* vacancy-compensated Mg-doped Pca2₁ ZrO2, Mg on 3.12% of cation sites and vacancies on 1.56% of O sites, coherent with the (001) plane of the polar phase at -1% biaxial strain, in its own most stable orientation, one SQS supercell (Zr31MgO63): HSE06 on r2SCAN+rVV10 geometries (remark: not checked against measurements) offset of the highest occupied level from that of the polar Pca2_1 film, aligned at the anions 0.00 eV, CBO with respect to the polar Pca21 film, aligned at the anions 0.00 eV
* a free-standing (110) film of 5 cation layers cut from monoclinic (P21/c) HfO2, bare: r2SCAN+rVV10 (remark: not checked against measurements; the k-mesh can miss a band edge) depth of the bulk conduction band minimum below the higher of the two surface vacuum levels 1.70 eV, electron affinity (EA) based on the bulk conduction band edge, on the side where the vacuum level is lower 1.66 eV
* dipolar dissociation (DD) channel e⁻ + CHFClBr → Cl⁻ + [CHFBr]⁺ + e⁻ (gas phase): CCSD(T)//ωB97X-D3(BJ) (remark: not checked against measurements) Eth (thermochemical, 0 K) 8.19 eV
* H-capped germanium (100)-(2×1) surface, one H on each atom of the dimers, reaction Ge-H* + Ge2H6 → Ge-GeH3* + GeH4, slab cell with a surface area of 1.28 nm²: rev-vdW-DF2//r2SCAN+rVV10 (remark: r2SCAN+rVV10 missed its lab check on barriers; a lower path may exist) activation barrier from the adsorbed state 1.90 eV, apparent activation energy relative to the separated reactants 1.56 eV
* a-SiO2 with a surface OH coverage of 4.1 per nm², reaction O-H* + Ru(EtCp)2 → O-Ru(EtCp)* + EtCpH (Ru(EtCp)2 = bis(ethylcyclopentadienyl)ruthenium) at a full inhibitor layer of bis(dimethylamino)dimethylsilane (bound by SiMe2(NMe2)2 + H* → SiC4H12N* + C2H7N; 2.1 per nm²), less one molecule per cell,, supercell area 1.45 nm², p_gas = 10 Pa: transition-state theory on optB88-vdW//r2SCAN+rVV10 (remark: not checked against measurements; one patch of a glass that a learned potential made; the reference layer relaxed to a lower form; the slab has a lower form; with estimated vibrations) Ea(from adsorbed state, 250 °C) in the Arrhenius rate law 2.10 eV, base-10 logarithm of the unimolecular rate constant from the adsorbed state in s⁻¹ at 250 °C -9.2, log10 kr (reverse reaction, kr in s⁻¹) at 250 °C 6.8, EA (Arrhenius) for volatile product desorption at 250 °C 1.52 eV, log10 k_des (k_des in s⁻¹) for the gaseous product at 250 °C 3.1, decadic logarithm of the reaction probability per incident molecule at 250 °C -19.7
* clean W(110), reaction RuCpEt(CO)2 → Ru(C5H5)(CO)2* + Et* (RuCpEt(CO)2 = dicarbonyl(cyclopentadienyl)(ethyl)ruthenium), slab cell with a surface area of 1.13 nm²: RPBE//r2SCAN+rVV10 (remark: not checked against measurements) energy of the adsorbed products relative to the separated reactants, with surface annealing -2.52 eV
* anatase (TiO2), Al-vacancy pair (Al_Ti–V_O), charge +1, atom: Al with 5 O at 1.77 to 1.86 Å, part of the defect: r2SCAN meta-GGA (remark: HSE06 may give another structure) QTAIM atomic charge of Al in the ground state 2.50 e
* amorphous In-Ga-Zn-O (In:Ga:Zn = 2:3:1), Ga atom (neighbours O at 1.96, 1.97, 2.00 and 2.04 Å; H at 1.63 and 1.78 Å; nearest metal Ga at 2.93 Å; 1.63 Å from the defect) at an O vacancy holding two H (charge 0; as two H on metals; the missing O was bonded to 1 In and 2 Ga; nearest metals Ga at 1.8 Å, In at 2.1 Å, Ga at 2.5 Å, Zn at 3.3 Å and Ga at 3.4 Å): r2SCAN ΔSCF (remark: not checked against measurements; a learned potential made the glass) Ga 2p core-level binding energy shift relative to the Ga average in the defect-free film -0.57 eV
* amorphous InGaZnO4 of low density (4.75 g/cm³), O atom (bonded to 2 In and 1 Ga; 3.75 Å from the defect) at an O vacancy holding one H (charge -1; as H on metal; the missing O was bonded to 3 In; nearest metals In at 1.6 Å, In at 1.9 Å, In at 2.1 Å, Zn at 3.0 Å and Zn at 3.3 Å): LAK on r2SCAN geometries (remark: such values missed their lab check; a learned potential made the glass; it may ionize in a larger cell; metals trap two of the electrons, and in HSE06 such forms are almost never as stable as charge +1) ¹⁷O quadrupole coupling constant (C_Q) -3.72 MHz
* bare TiN(100) slab, reaction Hf(OiPr)4 → Hf(OiPr)3* + OiPr* (Hf(OiPr)4 = tetraisopropoxohafnium), slab cell with a surface area of 1.78 nm²: rev-vdW-DF2//r2SCAN+rVV10 (remark: r2SCAN+rVV10 missed its lab check on barriers) activation barrier from the adsorbed state 1.88 eV, apparent activation energy relative to the separated reactants -1.52 eV
* amorphous In-Ga-Zn oxide (In:Ga:Zn = 3:1:1), In atom (neighbours O at 2.13, 2.16, 2.24, 2.26 and 2.28 Å; H at 1.84 Å; nearest metal Ga at 3.01 Å; 1.84 Å from the defect) at an O vacancy holding one H (charge 0; as H on metal; the missing O was bonded to 3 In; nearest metals In at 2.0 Å, In at 2.1 Å, In at 2.1 Å, Ga at 3.5 Å and In at 3.8 Å): r2SCAN meta-GGA (remark: not checked against measurements; a learned potential made the glass; it may ionize in a larger cell; this method's Ga and In couplings were 30 to 70% too small in two measured radicals; the isotropic part lacks core polarization; this form is never the stable one in HSE06) ¹¹⁵In isotropic hyperfine coupling constant 128 MHz, principal hyperfine parameter Aii of ¹¹⁵In (smallest in magnitude) 118 MHz, principal ¹¹⁵In hyperfine coupling constant of intermediate magnitude 120 MHz, ¹¹⁵In A-tensor principal value (largest by absolute value) 148 MHz
* N_O in amorphous In-Ga-Zn-O (In:Ga:Zn = 10:1:1), four-coordinate oxygen site, bonds of 2.08, 2.11 and 2.52 Å to In and 2.09 Å to Zn before the defect is introduced: HSE06 hybrid DFT (remark: a learned potential made the glass; not checked against measurements, and a related check on crystals missed; the RPA puts such levels lower in energy; one site in one model; may include the glass's own relaxation) transition level ε(-/+) measured down from the CBM 0.40 eV
* amorphous In-Ga-Zn-O (In:Ga:Zn = 1:2:1), O atom (of a hydroxyl; neighbours Zn at 2.02 Å (which has 5 O), Zn at 2.19 Å (4 O), In at 2.21 Å (5 O); H at 0.978 Å; 0.98 Å from the defect) at interstitial H (charge +1; as a hydroxyl; nearest metals Zn at 2.3 Å, Ga at 2.5 Å, In at 2.7 Å, Zn at 2.8 Å and Ga at 3.0 Å): HSE06 on r2SCAN geometries (remark: such values missed their lab check; a learned potential made the glass; includes a lasting rearrangement of the glass) ¹⁷O quadrupole coupling constant (C_Q) -5.48 MHz, ηQ 0.75
* gaseous Al(CH2tBu)Cl2, name: dichloro(neopentyl)aluminium: ωB97X-D3(BJ) Hirshfeld charge q(Al) 0.50 e, Hirshfeld charge on the neopentyl ligand -0.07 e, Hirshfeld charge q(Cl) per atom -0.22 e
* one N2 molecule on free-standing monolayer h-BN with a triangular nine-atom hole (six B and three N) whose 9 rim atoms each carry one H: r2SCAN+rVV10 (remark: r2SCAN+rVV10 missed its lab check on the few such cases measured) energy of the physisorbed state relative to the separated adsorbate and surface -0.140 eV
* gaseous AlBrI2⁻, doublet, anion of: bromodiiodoaluminium: ωB97X-D3(BJ) Hirshfeld charge q(Al) 0.04 e, Hirshfeld charge q(Br) -0.35 e, Hirshfeld charge q(I) per atom -0.35 e, Hirshfeld atomic spin population of aluminum 0.68, Hirshfeld atomic spin population of bromine 0.09, Hirshfeld spin density on each iodine atom 0.11
* a 5-atom Mo cluster on monolayer 1T-SnS2, lowest flat-lying form: r2SCAN+rVV10 (remark: the flat form isn't level) r_min(Mo-Mo) within the cluster 2.25 Å, shortest distance to a surface S atom 2.30 Å, cluster net charge from Bader analysis 2.94 e, Hirshfeld-partitioned net spin moment on the supported cluster 0.0 Bohr magnetons, binding energy of the cluster to the surface, relative to the free cluster in the same frozen geometry (positive if bound) 9.46 eV
* reaction Rh(C2H4)2(Cp)* → Rh(cyclo[CCHCHCHCH])(C2H4)2* + H* on Al/Rh-terminated RhAl(110): RPBE//rev-vdW-DF2 energy of the activated complex relative to the reactant in the gas phase 1.05 eV
* gas-phase reaction Al(CH3O)Cl2 → Al(CH3O)Cl + Cl: PBE0-D3(BJ) (remark: not checked against measurements) reaction enthalpy at 298 K 475.5 kJ mol⁻¹, ΔrS(298 K, 1 bar) 134 J/(mol K)
* wurtzite GaN with 50% Sc on the cation sublattice, (0001) film, +2% biaxial strain, one Ga24Sc24N48 SQS, lowest-barrier unconstrained switching path found, 48 f.u.: r2SCAN meta-GGA (remark: not checked against measurements) switching barrier Eb 46.0 meV per formula unit
* substrate-free ZrO2 film 8 cation layers thick, cut parallel to the (-101) plane of the monoclinic P21/c crystal, biaxially strained by -3%, no adsorbates: one-shot HSE06 on r2SCAN+rVV10 orbitals and geometries (remark: not checked against measurements; the k-mesh can miss a band edge) electron affinity measured from the bulk EC to the mean of the two surface vacuum levels 2.13 eV
* a-Al2O3 with a surface OH coverage of 7.2 per nm², reaction O-H* + BuCHCH2 → O-(BuCHCH2·H)* (BuCHCH2 = 1-hexene), slab cell with a surface area of 1.11 nm²: optB88-vdW//r2SCAN+rVV10 (remark: not checked against measurements; one patch of a glass that a learned potential made; the slab has a lower form) reaction energy before product desorption, relative to the separated reactants -1.08 eV
* amorphous In-Ga-Zn-O (In:Ga:Zn = 1:3:6), O atom (of those within 4 Å) whose 1s level changes most at interstitial H (charge -1): LAK on r2SCAN geometries (remark: such values missed their lab check; a learned potential made the glass; some sites include a lasting rearrangement of the glass; most sites probably have a lower form) site-averaged magnitude of C_Q for ¹⁷O (16 sites) 3.59 MHz, lower end of the range of ¹⁷O C_Q magnitudes across 16 sites 2.16 MHz, largest absolute ¹⁷O quadrupole coupling constant C_Q among 16 sites 5.21 MHz, site-to-site variation in the absolute ¹⁷O quadrupole coupling constant C_Q (1σ, 16 sites) 0.96 MHz, absolute value of C_Q(¹⁷O), averaged over the 3 sites with 2 Ga + 1 Zn coordination 4.47 MHz, absolute value of C_Q(¹⁷O), averaged over the 5 sites with 1 Ga + 2 Zn coordination 3.64 MHz
* amorphous In-Ga-Zn-O (In:Ga:Zn = 1:1:2), O atom (bonded to 1 Ga and 2 Zn; 3.47 Å from the defect) at an O vacancy (charge 0; the missing O was bonded to 1 Ga and 2 Zn; nearest metals Ga at 1.5 Å, Zn at 1.6 Å, Zn at 2.0 Å, Zn at 3.5 Å and Zn at 3.6 Å): LAK on r2SCAN geometries (remark: such values missed their lab check; a learned potential made the glass) ¹⁷O quadrupole coupling constant (C_Q) 4.70 MHz